Computed values

* previously adsorbate-free (110) face of rutile-structure SnO2 in which 2 chlorine atoms take the place of each of 2.3 oxygen atoms per nm², reaction O(surface) + 2 HCl(g) → 2 Cl(surface) + H2O(g), 1.29 nm² cell: RPA@PBEsol//r2SCAN+rVV10 (remark: not checked against measurements; sensitive to the slab's thickness) mean energy of reaction for building up this coverage from zero -2.03 eV
* reactant adduct in the vapor-phase ligand-exchange step WF6 + Al(C2H5)3 → W(C2H5)F5 + Al(C2H5)2F, singlet: r2SCAN-D4//ωB97X-D3(BJ) (remark: not checked against measurements) ΔH(298 K) relative to separated reactants -22.6 kJ mol⁻¹
* antiparallel HfS2 homobilayer with the stacking sequence AbC AcB, sites lettered from the bottom, anions in capitals, in an applied vertical field D/ε0, positive upward, atoms held fixed, steps are vacuum above minus below, without the applied field's own drop: r2SCAN+rVV10 (remark: not checked against measurements) potential step under an external out-of-plane electric field of 2 V/nm 1889.5 mV
* β-Si3N4(10-10) with 13.6 × 10¹⁴ Cl atoms/cm² adsorbed on the previously clean surface, reaction Cl(g) → Cl(surface), 1.32 nm² cell: r2SCAN+rVV10 (remark: not checked against measurements; a rebuilt layer, which a real surface needn't reach) mean energy of reaction for building up this coverage from zero -2.29 eV
* the 180° domain wall on (100) in polar orthorhombic (Pca21) Hf0.5Zr0.5O2, with the tetragonal pattern reversed and the polar layers in register, cations ordered in planes that alternate along b: DFT-r2SCAN (remark: not checked against measurements) σDW 258.2 mJ/m², wall-migration energy barrier for a single step of the entire wall, with O moving across the cation plane 54.5 mJ/m², polarization change across the domain wall, with oxygen crossing the cation plane 136.9 μC cm⁻²
* silicon carbide (SiC) [P63mc], arsenic replacing silicon at the carbon-core 90° Shockley partial basal dislocation, 4H polytype, Burgers vector 1/3⟨1-100⟩, line along ⟨11-20⟩, glide plane (0001), core structure: glide set, with the double-period reconstruction, one defect per 12.3 Å of line: DFT-r2SCAN shortest interatomic distance from As in the bulk crystal (charge state +1) 1.92 Å, net charge on the arsenic atom from Löwdin population analysis, for the bulk defect with total charge +1 1.20 e
* pristine tungsten (110) substrate, C atom (in C2H6N; bonded to 3 H and N; one of 2 alike) of the adsorbed product of the step Ti(NMe2)4 → Ti(NMe2)3* + NMe2*, coverage 0.88 per nm²: r2SCAN ΔSCF on r2SCAN+rVV10 geometries (remark: its lab check passed, but had no case like this; the product may have lower forms) EB(C 1s) (EF = 0, calibrated to one experimental line) 285.33 eV
* gas-phase reaction SnF4(OMe2) → SnF4 + Me2O: ωB97M-V//PBE0-D3(BJ) (remark: not checked against measurements) reaction enthalpy for bond cleavage at 298 K 88.1 kJ mol⁻¹, reaction Gibbs energy, ΔrG, at T = 298 K and p = 1 bar 44 kJ mol⁻¹, reaction Gibbs energy, ΔrG, at T = 500 K and p = 1 bar 13 kJ mol⁻¹, reaction Gibbs energy, ΔrG, at T = 700 K and p = 1 bar -18 kJ mol⁻¹